At the r²SCAN level, IK2O6Sc [R-3m, rhombohedral] shows an energy above hull of 30 meV/atom, a cohesive energy of 4.20 eV/atom, a density of 4.07 g/cm³ and a formation energy with spin-orbit coupling of -1.790 eV/atom.